{"compound": "Ba2YGaS5", "space_group": "P-1", "method": "r2SCAN+rVV10 shifted to the HSE06 gap", "n_∞": 2.25, "electronic dielectric constant": 5.05, "n at 589 nm": 2.34, "Δn (long-wavelength limit)": 0.047, "589 nm birefringence": 0.053, "constringence": 18}
{"compound": "C16H16ClNO4", "space_group": "Cc", "method": "r2SCAN+rVV10 shifted to the HSE06 gap", "n_∞": 1.75, "electronic dielectric constant": 3.06, "n at 589 nm": 1.81, "Δn (long-wavelength limit)": 0.264, "589 nm birefringence": 0.319, "constringence": 16}
{"compound": "Li2CdSnBr6", "space_group": "R3", "method": "r2SCAN+rVV10 shifted to the HSE06 gap", "n_∞": 2.09, "electronic dielectric constant": 4.39, "n at 589 nm": 2.19, "Δn (long-wavelength limit)": 0.023, "589 nm birefringence": 0.023, "constringence": 14}
{"compound": "BaFe2Nb2P6O24", "space_group": "R3", "method": "r2SCAN+U shifted to the HSE06 gap", "n_∞": 1.79, "electronic dielectric constant": 3.22, "n at 589 nm": 1.84, "Δn (long-wavelength limit)": 0.026, "589 nm birefringence": 0.027, "constringence": 23}
{"compound": "Li2NbO3", "space_group": "C2/m", "method": "r2SCAN shifted to the HSE06 gap", "n_∞": 2.26, "electronic dielectric constant": 5.12, "n at 589 nm": 2.90, "Δn (long-wavelength limit)": 0.573, "589 nm birefringence": 1.634, "energy at which direct absorption first reaches 1 per micrometre [eV]": 2.12}
{"compound": "C17H14ClNO5", "space_group": "P-1", "method": "r2SCAN+rVV10 shifted to the HSE06 gap", "n_∞": 1.74, "electronic dielectric constant": 3.03, "n at 589 nm": 1.79, "Δn (long-wavelength limit)": 0.320, "589 nm birefringence": 0.359, "constringence": 21}
{"compound": "MoI3", "space_group": "P63/mcm", "method": "r2SCAN+U+rVV10 shifted to the HSE06 gap", "n_∞": 2.32, "electronic dielectric constant": 5.39, "n at 589 nm": 2.50, "Δn (long-wavelength limit)": 0.135, "589 nm birefringence": 0.173, "constringence": 8.2}
{"compound": "TaFeO4", "space_group": "Cmmm", "method": "r2SCAN+U shifted to the HSE06 gap", "n_∞": 2.26, "electronic dielectric constant": 5.12, "n at 589 nm": 2.36, "Δn (long-wavelength limit)": 0.204, "589 nm birefringence": 0.227, "constringence": 17}
{"compound": "CsKHfSe3", "space_group": "C2/c", "method": "r2SCAN+rVV10 shifted to the HSE06 gap", "n_∞": 2.18, "electronic dielectric constant": 4.74, "n at 589 nm": 2.34, "Δn (long-wavelength limit)": 0.200, "589 nm birefringence": 0.305, "constringence": 7.7}
{"compound": "AuRb6Br2Cl3", "space_group": "C2/m", "method": "r2SCAN+rVV10 shifted to the HSE06 gap", "n_∞": 1.68, "electronic dielectric constant": 2.83, "n at 589 nm": 1.73, "Δn (long-wavelength limit)": 0.008, "589 nm birefringence": 0.015, "constringence": 20}
{"compound": "Ba4CaZr5O15", "space_group": "Cmmm", "method": "r2SCAN shifted to the HSE06 gap", "n_∞": 2.03, "electronic dielectric constant": 4.11, "n at 589 nm": 2.07, "Δn (long-wavelength limit)": 0.001, "589 nm birefringence": 0.001, "constringence": 36}
{"compound": "ScAgCaSe3", "space_group": "P21/m", "method": "r2SCAN shifted to the HSE06 gap", "n_∞": 2.76, "electronic dielectric constant": 7.62, "n at 589 nm": 3.14, "Δn (long-wavelength limit)": 0.041, "589 nm birefringence": 0.170, "energy at which direct absorption first reaches 1 per micrometre [eV]": 2.08}
{"compound": "PrCsGeI6", "space_group": "P312", "method": "r2SCAN+rVV10 shifted to the HSE06 gap", "n_∞": 2.09, "electronic dielectric constant": 4.36, "n at 589 nm": 2.22, "Δn (long-wavelength limit)": 0.046, "589 nm birefringence": 0.080, "constringence": 11}
{"compound": "CsKAgSb", "space_group": "P21/m", "method": "r2SCAN+rVV10 shifted to the HSE06 gap", "n_∞": 2.62, "electronic dielectric constant": 6.85, "n at 589 nm": 3.49, "Δn (long-wavelength limit)": 0.371, "589 nm birefringence": 1.416, "energy at which direct absorption first reaches 1 per micrometre [eV]": 2.04}
{"compound": "Ru2PtO6", "space_group": "P-3m1", "method": "r2SCAN shifted to the HSE06 gap", "n_∞": 3.55, "electronic dielectric constant": 12.6, "n at 589 nm": 4.21, "Δn (long-wavelength limit)": 0.127, "589 nm birefringence": 0.762, "energy at which direct absorption first reaches 1 per micrometre [eV]": 1.41}
{"compound": "C12H10Br3N3O2", "space_group": "P-1", "method": "r2SCAN+rVV10 shifted to the HSE06 gap", "n_∞": 1.99, "electronic dielectric constant": 3.97, "n at 589 nm": 2.07, "Δn (long-wavelength limit)": 0.647, "589 nm birefringence": 0.845, "energy at which direct absorption first reaches 1 per micrometre [eV]": 2.02}
{"compound": "MgTe6O13", "space_group": "R-3", "method": "r2SCAN shifted to the HSE06 gap", "n_∞": 2.16, "electronic dielectric constant": 4.68, "n at 589 nm": 2.24, "Δn (long-wavelength limit)": 0.083, "589 nm birefringence": 0.104, "constringence": 21}
{"compound": "CrXeF6", "space_group": "P21/c", "method": "r2SCAN+U+rVV10 shifted to the HSE06 gap", "n_∞": 1.65, "electronic dielectric constant": 2.73, "n at 589 nm": 1.68, "Δn (long-wavelength limit)": 0.363, "589 nm birefringence": 0.392, "constringence": 31}
{"compound": "Ca2Rb3F7", "space_group": "I4/mmm", "method": "r2SCAN shifted to the HSE06 gap", "n_∞": 1.43, "electronic dielectric constant": 2.04, "n at 589 nm": 1.43, "Δn (long-wavelength limit)": 0.002, "589 nm birefringence": 0.002, "constringence": 99}
{"compound": "C6H18Cl2MnN18O4", "space_group": "P3", "method": "r2SCAN+rVV10 shifted to the HSE06 gap", "n_∞": 1.67, "electronic dielectric constant": 2.78, "n at 589 nm": 1.69, "Δn (long-wavelength limit)": 0.055, "589 nm birefringence": 0.059, "constringence": 52}
{"compound": "C6H20I4N2O2Pb", "space_group": "P21/c", "method": "r2SCAN+rVV10 shifted to the HSE06 gap", "n_∞": 2.01, "electronic dielectric constant": 4.03, "n at 589 nm": 2.16, "Δn (long-wavelength limit)": 0.046, "589 nm birefringence": 0.123, "energy at which direct absorption first reaches 1 per micrometre [eV]": 2.59}
{"compound": "C13H11ClCuN3", "space_group": "Cmc21", "method": "r2SCAN+rVV10 shifted to the HSE06 gap", "n_∞": 2.05, "electronic dielectric constant": 4.19, "n at 589 nm": 2.23, "Δn (long-wavelength limit)": 0.818, "589 nm birefringence": 1.103, "energy at which direct absorption first reaches 1 per micrometre [eV]": 2.77}
{"compound": "C9H8Br2O3", "space_group": "P21", "method": "r2SCAN+rVV10 shifted to the HSE06 gap", "n_∞": 1.80, "electronic dielectric constant": 3.22, "n at 589 nm": 1.85, "Δn (long-wavelength limit)": 0.326, "589 nm birefringence": 0.390, "constringence": 20}
{"compound": "AuAgCs4Br2", "space_group": "I4/mmm", "method": "r2SCAN+rVV10 shifted to the HSE06 gap", "n_∞": 1.97, "electronic dielectric constant": 3.86, "n at 589 nm": 2.17, "Δn (long-wavelength limit)": 0.037, "589 nm birefringence": 0.025, "energy at which direct absorption first reaches 1 per micrometre [eV]": 1.87}